Calculated properties

Task: estimate the GGA-PBEsol result for SrSiSb (R3).
Answer: volume per atom 29.1 A^3/atom